Computed values

* Fe15Pd (Pm-3m), neutral point defect V(Fe) (site 4 of 4), 32-atom cell: r2SCAN N(E) within ~0.4 eV of EF 0.647 states/eV per atom, DOS spin polarization near EF -61.03 %, net magnetic moment of the simulation cell (spin only) 79.6 Bohr magnetons, maximum site-projected spin moment 2.990 Bohr magnetons
* ZrInTe (P4/nmm), point defect I(Te), 1 in 8: r²SCAN+SOC N(E) within ~0.4 eV of EF 0.461 states/eV per atom
* PdNiGe (P4/nmm), point defect Au(Pd), 12.5% Au: r²SCAN+SOC N(E) within ~0.4 eV of EF 0.292 states/eV per atom
* Fe3Co4Ga (P4/mmm), neutral Fe vacancy (site 3 of 3), 32-atom cell: r²SCAN+rVV10 N(E) within ~0.4 eV of EF 0.509 states/eV per atom, DOS spin polarization near EF -37.12 %, net magnetic moment of the simulation cell (spin only) 54.59 Bohr magnetons, maximum site-projected spin moment 3.000 Bohr magnetons
* CaTi2O4 (Cmcm), point defect Re(Ti), 1 in 12: rev-vdW-DF2 N(E) within ~0.4 eV of EF 0.405 states/eV per atom
* HfPd2Cu (P4/mmm): HSE06 N(E) within ~0.4 eV of EF 0.244 states/eV per atom
* MgRhPdZn (F-43m): LDA N(E) within ~0.4 eV of EF 0.292 states/eV per atom
* Sn2Si4CGe5 (R3), neutral point defect V(Si) (next to 4 Ge), 24-atom cell: r2SCAN N(E) within ~0.4 eV of EF 0.236 states/eV per atom
* CaMgCu (P31m), neutral Mg vacancy, 27-atom cell: LDA N(E) within ~0.4 eV of EF 0.601 states/eV per atom
* Mg6In2N (Fm-3m): PBEsol N(E) within ~0.4 eV of EF 0.402 states/eV per atom
* ZrPd2Si2 (Cmc21): r²SCAN-L N(E) within ~0.4 eV of EF 0.412 states/eV per atom
* CaLaTi2O6 (R32), neutral point defect Ca(La), 40-atom cell: PBEsol N(E) within ~0.4 eV of EF 0.249 states/eV per atom
* L12 TiPd3 (Pm-3m), point defect Na(Ti), 11.1% Na: r2SCAN (remark: doubtful: the average over energy may be far from the value at the Fermi level itself, and can even change the other way) N(E) within ~0.4 eV of EF 0.364 states/eV per atom
* Pb2HfRuO6 (I4/m), neutral point defect V(Pb), 30-atom cell: BEEF-vdW N(E) within ~0.4 eV of EF 0.231 states/eV per atom, DOS spin polarization near EF -44.98 %, net magnetic moment of the simulation cell (spin only) 8.001 Bohr magnetons, maximum site-projected spin moment 1.754 Bohr magnetons
* YMnPt6 (P4/mmm), point defect Cu(Pt) (next to 4 Mn and 8 Pt), 1 in 24: r²SCAN+rVV10 N(E) within ~0.4 eV of EF 0.663 states/eV per atom, DOS spin polarization near EF 5.68 %, maximum site-projected spin moment 4.205 Bohr magnetons
* Y2Cu4GaAl3 (C222), point defect Ge(Al) (4-fold site), 1 in 9: PBEsol N(E) within ~0.4 eV of EF 0.468 states/eV per atom
* Fe2Co19Pd9 (P-62m), middle pair: BEEF-vdW N(E) within ~0.4 eV of EF 1.002 states/eV per atom, DOS spin polarization near EF -68.71 %, net magnetic moment of the simulation cell (spin only) 40.92 Bohr magnetons, maximum site-projected spin moment 2.945 Bohr magnetons
* MgScPd6 (P4/mmm), neutral Mg-on-Pd antisite (next to 8 Pd and 4 Sc), 32-atom cell: HSE06 N(E) within ~0.4 eV of EF 0.459 states/eV per atom
* IrRhCoCu (P3m1): r2SCAN N(E) within ~0.4 eV of EF 0.731 states/eV per atom, DOS spin polarization near EF -11.75 %, maximum site-projected spin moment 2.116 Bohr magnetons
* Y3Mn2Ge7 (P2/m), neutral point defect Ge(Mn), 24-atom cell: HSE06 N(E) within ~0.4 eV of EF 0.385 states/eV per atom
* Y4P3Se (I4/mmm), Bi substituting for Y (next to 5 P and 1 Se), 1 in 16: M06-SX N(E) within ~0.4 eV of EF 0.169 states/eV per atom
* PdNi3Se6 (R3), neutral point defect V(Ni) (site 2 of 3), 30-atom cell: HSEsol N(E) within ~0.4 eV of EF 0.429 states/eV per atom
* WRu2Al (Fm-3m), neutral Ru vacancy, 32-atom cell: r²SCAN+SOC N(E) within ~0.4 eV of EF 0.837 states/eV per atom
* MgSn3 (I4/mmm), Ga substituting for Sn (site 2 of 2), 1 in 24: BEEF-vdW N(E) within ~0.4 eV of EF 0.489 states/eV per atom